Simulation summary

When La2Y5Ac4ScO18 in P21/c is calculated with DFT-r2SCAN, the electronic permittivity is 4.23, the lowest optical vibration at Γ is 47 cm⁻¹, the highest vibration at Γ, with the longitudinal shift is 622 cm⁻¹ and the mean frequency of the polar vibrations is 86 cm⁻¹.
We ran DFT-r2SCAN on orthorhombic zinc monoantimonide and found that its lattice thermal conductivity in its best direction at 300 K by the Boltzmann equation in r2SCAN is 2.74 W/(m K).
We ran DD-RSH-CAM on MgSi3C2N2 in Pmn2_1, orthorhombic and found that its calculated excess of the least direct gap over the band gap by DD-RSH-CAM is 0.24 eV.
We ran DFT-r2SCAN on barium orthotellurate in P2_1/c, monoclinic and found that its volume is 16.5 Å³/atom.
We ran DFT-r2SCAN on SrCoSi3 in I4mm and found that its net magnetic moment is 0.00 μB/atom.
When Ti6PbTe in Pm-3, cubic is calculated with r2SCAN+rVV10, the volume is 18.0 Å³/atom.
We ran PBEsol+DMFT at 600 K with no U on the anions, paramagnetic, at long wavelengths on manganese sulphate in Cmcm, orthorhombic and found that its long-wave refractive index by DMFT is 1.71.
We ran DFT-r2SCAN on Ga2AlV3O12 in P-1 and found that its bulk modulus is 168 GPa.
We ran r2SCAN+U on VWO4 in Pnc2, orthorhombic and found that its shear modulus is 88 GPa and its Young's modulus is 233 GPa.
When silver indium diselenide in Pmc2_1, orthorhombic is calculated with r2SCAN+rVV10, the shear modulus is 12 GPa and the Young's modulus is 34 GPa.
When Ni3Be2Zn in P4/mmm (spin-orbit: if heavy) is calculated with DFT-r2SCAN, the phonon-limited resistivity at 300 K along the best direction in r2SCAN, with any correction for spin-orbit coupling is 3.23 μΩ cm, the ratio of the highest to the lowest resistivity by direction in r2SCAN, with any correction for spin-orbit coupling is 1.56, the phonon-limited resistivity at 77 K by Ziman's formula is 0.43 μΩ cm, the rise of the phonon-limited resistivity with temperature at 300 K in r2SCAN, with any correction for spin-orbit coupling is 0.412 % per K, the Drude lifetime of the electrons at 300 K in r2SCAN, with any correction for spin-orbit coupling is 29.1 fs and the plasma energy in r2SCAN, with any correction for spin-orbit coupling is 6.30 eV.
When a (101)-oriented manganese thiogallate surface in I-4, tetragonal is calculated with DFT-r2SCAN (remark: may be polar), the surface energy is 0.62 J/m2.